DFT-r2SCAN run on Pa2Rb3O5F2 (I4/mmm, tetragonal) finished: Pa local moment = 0.40 μ_B
DFT-r2SCAN run on Cu4Ni (I4/mmm, tetragonal) finished: Ni local moment = 0.06 μ_B
DFT-r2SCAN run on V6FeIn (Pm-3) finished: V local moment = 0.38 μ_B, Fe local moment = -2.18 μ_B
r2SCAN+U run on BiCr3B4O12 (R32, rhombohedral) finished: Cr local moment = 2.43 μ_B
DFT-r2SCAN run on AlMnSc2 (P4/mmm, tetragonal) finished: Sc local moment = -0.26 μ_B, Mn local moment = 3.88 μ_B
r2SCAN+rVV10 run on Cs2PuBr4F2 (C2/m) finished: Pu local moment = 3.48 μ_B
DFT-r2SCAN run on InPt9Mn2 (P4/mmm, tetragonal) finished: Mn local moment = 4.06 μ_B
DFT-r2SCAN run on FeNi3 (Pmmn) finished: Fe local moment = 3.11 μ_B; vs lab value: FeNi3 (Cu3Au type (L1_2), Pm-3m): ordered moment 2.97 μB (for Fe, 298 K, neutron diffraction and magnetization)
DFT-r2SCAN run on MnCoRh4Ga2 (P4/mmm) finished: Mn local moment = 3.87 μ_B, Co local moment = 2.30 μ_B, Rh local moment = 0.50 μ_B
DFT-r2SCAN run on TlAgGd (P-6m2, hexagonal) finished: Gd local moment = 7.29 μ_B
DFT-r2SCAN run on Al2Co2YB (P4/mmm, tetragonal) finished: Co local moment = 0.71 μ_B, B local moment = -0.03 μ_B
r2SCAN+rVV10 run on Y4CBi2 (I4/mmm, tetragonal) finished: C local moment = -0.05 μ_B
DFT-r2SCAN run on Mg5ScCa4 (P4/mmm, tetragonal) finished: Sc local moment = 0.17 μ_B
DFT-r2SCAN run on AmSr2SbO6 (P21/c, monoclinic) finished: Am local moment = 5.36 μ_B
DFT-r2SCAN run on CoHf3N (Cmcm, orthorhombic) finished: Co local moment = 0.98 μ_B
r2SCAN+U+rVV10 run on C6H20CoN2O12 (P-1, triclinic) finished: Co local moment = 2.62 μ_B
DFT-r2SCAN run on CdCr2SeS3 (Imm2) finished: Se local moment = -0.10 μ_B
r2SCAN+rVV10 run on SnNpBr5 (P21/m, monoclinic) finished: Np local moment = 3.72 μ_B
r2SCAN+rVV10 run on NpCe2Rb3S6 (C2/m, monoclinic) finished: Ce local moment = 1.02 μ_B, Np local moment = 3.64 μ_B
r2SCAN+U run on CePbKCl6 (P-31c, trigonal) finished: Ce local moment = 0.99 μ_B
DFT-r2SCAN run on GaRuNiTi (F-43m, cubic) finished: Ti local moment = 0.10 μ_B, Ni local moment = 0.49 μ_B, Ru local moment = 0.22 μ_B
DFT-r2SCAN run on RuCo6Sc12 (Im-3, cubic) finished: Sc local moment = -0.14 μ_B, Co local moment = 0.89 μ_B, Ru local moment = 0.12 μ_B
DFT-r2SCAN run on NbCo10B3 (Fm-3m) finished: Nb local moment = -0.23 μ_B, B local moment = -0.08 μ_B
DFT-r2SCAN run on LaFeGeN (P4/nmm) finished: Fe local moment = 2.50 μ_B, Ge local moment = -0.04 μ_B, N local moment = -0.03 μ_B
r2SCAN+U run on CrGeRuO6 (P42nm, tetragonal) finished: Cr local moment = 2.27 μ_B, Ru local moment = -1.45 μ_B
DFT-r2SCAN run on Nb3MnS6 (P6322, hexagonal) finished: Mn local moment = 4.13 μ_B
DFT-r2SCAN run on Ag3Li4KF12 (Im-3, cubic) finished: Ag local moment = 0.37 μ_B, F local moment = 0.07 μ_B
r2SCAN+rVV10 run on FeCuRb2Se4 (Fddd, orthorhombic) finished: Cu local moment = -0.11 μ_B, Fe local moment = 2.97 μ_B
r2SCAN+rVV10 run on GdK2Cl5 (Pnma, orthorhombic) finished: Gd local moment = 6.96 μ_B
DFT-r2SCAN run on Zn2IrNi9 (P4/mmm, tetragonal) finished: Ir local moment = 0.77 μ_B, Zn local moment = -0.04 μ_B
r2SCAN+U+rVV10 run on MnLiNa2Br6 (P1, triclinic) finished: Mn local moment = 4.06 μ_B
DFT-r2SCAN run on Cr5Si3B (P63/mcm) finished: Si local moment = -0.08 μ_B, B local moment = -0.12 μ_B